## the coincidence interface of tetragonal WSi2(110) with Ta-terminated WC-type TaN(0001), matched at 4:9 surface cells, rotated by 0.2°, TaN strained by 3.1% and 2.3%
r2SCAN results
remark: this method missed its lab check; an idealized interface
Wad: 4.76 J/m2

## the fcc Rh(111) / 7 atomic planes of bcc Ta(110) / fcc Rh(111) junction, listed from the bottom up, matched at 11:9:11 surface cells, strained by up to 0.4%, each crystal's close-packed rows turned from the last one's by 5° then 5°, the two leads aligned
PBEsol results
remark: the same calculation in r2SCAN missed its lab check; an idealized interface
Dupré work of adhesion of the Ta/upper Rh interface: 5.72 J/m2

## D022 Al3Nb(112) / 7 atomic planes of Ta-terminated rock-salt TaN(111) / D022 Al3Nb(112) junction, bottom/middle/top, surface cell ratio 3:10:3, ε_max = 1.4%, in-plane rotation of close-packed rows between adjacent crystals 28° (lower interface), 28° (upper interface), leads co-oriented
r2SCAN results
remark: this method missed its lab check; an idealized interface; a lower structure may exist
Wad (TaN/upper Al3Nb): 4.01 J/m2

## the bcc Mo(110) / 7 atomic planes of N-terminated WC-type TaN(0001) / bcc Mo(110) junction, listed from the bottom up, matched at 15:14:15 surface cells, strained by up to 0.9%, close-packed rows parallel
r2SCAN results
remark: this method missed its lab check; an idealized interface
work of adhesion per unit area of the upper Mo to the TaN: 5.26 J/m2

## fcc copper (111) junction with a 4-atomic-plane rock-salt TaC(001) liner, bottom/middle/top, surface cell ratio 9:5:9, ε_max = 1.3%, in-plane rotation of close-packed rows between adjacent crystals 16° (lower interface), 16° (upper interface), leads co-oriented
PBEsol results
remark: the same calculation in r2SCAN missed its lab check; an idealized interface
work of adhesion per unit area of the upper Cu to the TaC: 2.13 J/m2

## fcc Cu(111) / D513 Ni2Al3(11-20) junction, layers bottom-up, 12:2 surface cells, max. strain 2.8%, close-packed directions parallel
r2SCAN results
remark: this method missed its lab check; an idealized interface
adhesion work of Ni2Al3 atop Cu: 2.99 J/m2

## the coincidence interface of tetragonal MoSi2(110) with β-Si3N4(0001), matched at 3:1 surface cells, rotated by 29.9°, Si3N4 strained by 3.1% and 2.8%
r²SCAN+rVV10 results
remark: the same calculation in r2SCAN missed its lab check; an idealized interface; a lower structure may exist
Wad: 2.69 J/m2
work of separation for a clean split at the interface, with no atoms transferred between the faces: 2.69 J/m2

## the coincidence interface of tetragonal MoSi2(110) with N-terminated wurtzite AlN(000-1), matched at 4:9 surface cells, rotated by 0.1°, AlN strained by -2.8% and -3.1%
PBEsol results
remark: the same calculation in r2SCAN missed its lab check; an idealized interface; a lower structure may exist
Wad: 4.37 J/m2
work of separation for a clean split at the interface, with no atoms transferred between the faces: 5.43 J/m2

## 7 atomic layers of Ta-terminated rocksalt TaN(111) between CsCl-type IrAl(110) leads, stack listed bottom to top, 8:12:8 surface unit cells, maximum strain 3.2%, twist between close-packed rows of successive crystals 7° then 7°
r2SCAN results
remark: this method missed its lab check; an idealized interface; a layer is distorted or partly rebuilt
Wad (TaN/upper IrAl): 4.50 J/m2

## Si-terminated fluorite CoSi2(111) / 7 atomic planes of Ta-terminated rock-salt TaN(111) / Si-terminated fluorite CoSi2(111) junction, bottom/middle/top, surface cell ratio 9:13:9, ε_max = 0.4%, in-plane rotation of close-packed rows between adjacent crystals 14° (lower interface), 14° (upper interface), leads co-oriented
RPBE results
remark: the same calculation in r2SCAN missed its lab check; an idealized interface; a lower structure may exist
Wad (TaN/upper CoSi2): 2.81 J/m2

## the bcc W(110) / fcc Ir(111) junction, listed from the bottom up, matched at 14:15 surface cells, strained by up to 1.4%, each crystal's close-packed rows turned from the last one's by 11°
RPBE results
remark: the same calculation in r2SCAN missed its lab check; an idealized interface
W/Ir work of adhesion, W lower and Ir upper: 4.75 J/m2

## coincidence interface of Al(111) with N-terminated TiN(111), 13:12 coincidence cell, rotation angle 16.1°, TiN strained by -1.7% and -1.7%
PBEsol results
remark: the same calculation in r2SCAN missed its lab check; an idealized interface; the clean interface may be only metastable
Wad: 4.35 J/m2
work of separation for a clean split at the interface, with no atoms transferred between the faces: 4.67 J/m2

## L10 TiAl(101) / 7 atomic planes of Ta-terminated rock-salt TaN(111) / L10 TiAl(101) junction, bottom/middle/top, surface cell ratio 8:13:8, ε_max = 1.2%, in-plane rotation of close-packed rows between adjacent crystals 14° (lower interface), 14° (upper interface), leads co-oriented
r2SCAN results
remark: this method missed its lab check; an idealized interface; a lower electronic state may exist
Wad (TaN/upper TiAl): 4.11 J/m2

## the L12 Al3Sc(111) / 7 atomic planes of N-terminated rock-salt TaN(111) / L12 Al3Sc(111) junction, listed from the bottom up, matched at 4:13:4 surface cells, strained by up to 2.1%, each crystal's close-packed rows turned from the last one's by 14° then 14°, the two leads aligned
PBEsol results
remark: the same calculation in r2SCAN missed its lab check; an idealized interface
Wad (TaN/upper Al3Sc): 1.99 J/m2

## interface between NaCl-type TiC(001) and fcc Rh(111), listed bottom to top, common cell with 10:15 surface unit cells, peak strain 1%, successive crystals' close-packed directions rotated 4°
PBEsol results
remark: the same calculation in r2SCAN missed its lab check; an idealized interface
work of adhesion (WoA) at the bottom TiC/top Rh interface: 3.29 J/m2

## CsCl-type NiAl(110) / CsCl-type IrAl(110) junction, listed bottom to top, strain ≤ 2.3%, close-packed rows parallel
PBEsol results
remark: the same calculation in r2SCAN missed its lab check; an idealized interface
work of adhesion of IrAl on NiAl: 3.91 J/m2